LaZrAgN in Cmcm; PET-MAD-S 1.6 (machine-learned potential) (remark: without LO-TO splitting); top zone-centre optical mode: 406 1/cm
BaGe2As2 in P4_2mc, +3% shear strain between [001] and [100]; HSE06; mean nearest-neighbour (NN) spacing: 2.618 Å; minimum first-shell distance around Ge: 2.417 Å; longest Ge bond length in the first coordination shell: 2.590 Å
Ga2SeS in P-3m1; GW (G0W0@PBE); computed minimum direct band gap: 2.370 eV
C12H32N2S9 in C2; SevenNet-0+D3(BJ) (machine-learned potential); E_form: -0.21 eV/atom
FeIr6Cu in P4/mmm, -3.6% uniaxial strain along [110]; r2SCAN; mean atomic volume: 13.6 A^3/atom
ordered NbPdSi0.75Ge0.25 in Pm; r2SCAN; mean atomic volume: 15.3 A^3/atom
Pb5SnS6 in P2/m; PBEsol; mean atomic volume: 25.3 A^3/atom
YTiTaO6 in P-31c; SOGGA11; lowest ω_opt(Γ) (< 0 if imaginary): 30.55 1/cm
Nb5MoSi2 in P-4m2; PBEsol; E_form: -0.44 eV/atom
PbVO3 in P2_1/m, no spin; HSE06 (remark: doubtful: it includes the strain energy of another functional's geometry); energy difference E − E_FM (reference initialized as FM): 1116 meV per V atom
LaNaSeSO8 in P3m1; r2SCAN; E_form: -1.97 eV/atom
CdRhBr6 in R-3; r2SCAN; E_form: -0.69 eV/atom